At the r²SCAN level, a Ga atom (neighbours O at 1.83, 1.83, 1.85 and 1.88 Å; nearest metal Zn at 3.06 Å; 3.59 Å from the defect) at interstitial H (charge 0; as H on metal; nearest metals Zn at 1.7 Å, Zn at 1.8 Å, Ga at 3.1 Å, Zn at 3.4 Å and Ga at 3.6 Å) in InGaZnO4 (amorphous, low density, 5.53 g/cm³) (remark: a learned potential made the glass; the structure isn't a minimum in HSE06; this form is never the stable one in HSE06) shows a net s spin on the atom (in its PAW sphere) of -0.003 electrons, a net p spin on the atom (in its PAW sphere) of -0.004 electrons and a net d spin on the atom (in its PAW sphere) of 0.002 electrons.